First-principles data

## FeCo10Ni (Pmm2), at 10 GPa
HSEsol results
density of states within about 0.4 eV of the Fermi level: 0.310 states/eV per atom
spin polarisation near the Fermi level: -37.02 %
largest spin moment on one atom: 3.070 μB

## Tl2Te5 (Cmc21)
rev-vdW-DF2 results
density of states within about 0.4 eV of the Fermi level: 0.278 states/eV per atom

## PtNi7B4 (Cmm2)
r²SCAN+rVV10 results
density of states within about 0.4 eV of the Fermi level: 0.608 states/eV per atom

## La3YAu4Sn4 (C2/m)
PBEsol results
density of states within about 0.4 eV of the Fermi level: 0.496 states/eV per atom

## CoCuO4 (I41md), at 16 GPa
HSE06 results
density of states within about 0.4 eV of the Fermi level: 0.072 states/eV per atom
spin polarisation near the Fermi level: 67.94 %
largest spin moment on one atom: 0.887 μB

## Nb16CuPt (Cmmm), +2.4% biaxial strain in the (010) plane
r²SCAN+D3(BJ) results
density of states within about 0.4 eV of the Fermi level: 0.931 states/eV per atom
energy relative to the unstrained cell: 12.46 meV/atom
mean in-plane stress, positive in tension: 4.535 GPa

## Ba3FeTa2O9 (P-3m1), +1.5% biaxial strain in the (0001) plane
r²SCAN results
remark: doubtful: the run may have ended in a false, metastable or unconverged electronic or spin state
density of states within about 0.4 eV of the Fermi level: 0.219 states/eV per atom
spin polarisation near the Fermi level: -99.99 %

## V2Co4PtGeSi4 (I4mm)
PBEsol results
remark: doubtful: the cells may be in different spin or electronic states, so their differences needn't come from the stated change
density of states within about 0.4 eV of the Fermi level: 0.705 states/eV per atom
spin polarisation near the Fermi level: 6.14 %
largest spin moment on one atom: 0.365 μB

## Gd4SnPTe2 (P2/m), P2/m order with 46% unlike pairs
PBEsol results
density of states within about 0.4 eV of the Fermi level: 1.893 states/eV per atom
spin polarisation near the Fermi level: -82.59 %
largest spin moment on one atom: 6.940 μB

## CuCr5Se8 (F-43m), +2.4% biaxial strain in the (001) plane, other dimensions held
WC results
density of states within about 0.4 eV of the Fermi level: 0.322 states/eV per atom
spin polarisation near the Fermi level: 90.18 %
largest spin moment on one atom: 3.552 μB

## NbCu2CoAl2 (Pmma), +2% uniaxial strain along [010]
WC results
density of states within about 0.4 eV of the Fermi level: 0.586 states/eV per atom

## CrPt2Cd (P4/mmm), +2.4% uniaxial strain along [110]
HSE06 results
remark: doubtful: the cells may be in different spin or electronic states, so their differences needn't come from the stated change
density of states within about 0.4 eV of the Fermi level: 0.413 states/eV per atom
largest spin moment on one atom: 3.433 μB

## Cu4AsN7 (R3)
r²SCAN results
density of states within about 0.4 eV of the Fermi level: 0.267 states/eV per atom

## ordered HfIrCoIn0.5Ga0.5 (P-4m2), P-4m2 order with 33% unlike pairs
PBEsol results
density of states within about 0.4 eV of the Fermi level: 0.600 states/eV per atom
energy relative to the P-4m2 order with 100% unlike pairs: 66.28 meV/atom

## TaMo15 (Pm-3m)
PBEsol results
density of states within about 0.4 eV of the Fermi level: 0.598 states/eV per atom

## WSb2 (Pnnm)
LDA results
density of states within about 0.4 eV of the Fermi level: 0.759 states/eV per atom

## Co7AuIn4 (P-6m2)
r²SCAN results
density of states within about 0.4 eV of the Fermi level: 0.831 states/eV per atom
spin polarisation near the Fermi level: -67.79 %
largest spin moment on one atom: 1.926 μB

## Sc6AlGaO (P4/nmm)
PBEsol results
density of states within about 0.4 eV of the Fermi level: 0.957 states/eV per atom
shear modulus (Hill average): 51.59 GPa
Young's modulus (Hill average): 128.9 GPa
highest zone-centre vibration of the computed cell: 466.3 cm⁻¹
energy relative to the F-43m order: -0.321 meV/atom
Poisson's ratio (Hill average): 0.249

## SrPtPb (P213)
SCAN+rVV10 results
density of states within about 0.4 eV of the Fermi level: 0.461 states/eV per atom

## Ba3PtPd8 (R-3m), on the lattice of Ca3PtPd8
r²SCAN results
density of states within about 0.4 eV of the Fermi level: 0.551 states/eV per atom
shear modulus (Hill average): 46.94 GPa
Young's modulus (Hill average): 128.7 GPa
elastic constant C11: 230.3 GPa
elastic constant C12: 143.6 GPa
elastic constant C13: 127.0 GPa

## Zr4PtIn2Ga (I4/mmm)
PBEsol results
density of states within about 0.4 eV of the Fermi level: 0.696 states/eV per atom

## Sn3Zn4SeTe6 (C2/m)
r²SCAN results
density of states within about 0.4 eV of the Fermi level: 0.211 states/eV per atom

## MnCoPd2Ge8 (I4mm)
r²SCAN results
remark: not the ground state
density of states within about 0.4 eV of the Fermi level: 0.487 states/eV per atom
spin polarisation near the Fermi level: -10.76 %
largest spin moment on one atom: 3.283 μB

## Ni2Pd4Cu3In3 (P3m1)
vdW-DF-C09 results
density of states within about 0.4 eV of the Fermi level: 0.579 states/eV per atom